First-principles data

* amorphous InGaZnO4 (a-InGaZnO4), Ga atom (bonded to 4 O; 2.40 Å from the defect) at interstitial H (charge -1; as a hydroxyl; nearest metals Ga at 2.4 Å, Ga at 2.5 Å, Zn at 2.8 Å, Ga at 2.9 Å and Ga at 3.1 Å): DFT (r2SCAN) (remark: not checked against measurements; a learned potential made the glass; metals trap two of the electrons, and in HSE06 such forms are almost never as stable as charge +1; without the cell's charged background, about 0.2 eV higher per unit of positive charge; with the core hole its sign may differ) initial-state Ga 1s binding-energy shift (relative to its element's mean in the defect-free film) 0.22 eV, initial-state Ga 1s binding-energy shift (relative to the same atom without the defect) 0.32 eV